{"compound": "PbSn2Be2Te5", "space_group": "No. 107", "method": "PBEsol", "volume [Å³/atom]": 27.4}
{"compound": "CrBO4", "space_group": "No. 82", "method": "r2SCAN-L", "volume [Å³/atom]": 12.3}
{"compound": "MgCuSTe", "space_group": "No. 123", "method": "SCAN", "volume [Å³/atom]": 19.7}
{"compound": "half-Heusler URhSb", "method": "LDA", "volume [Å³/atom]": 22.2}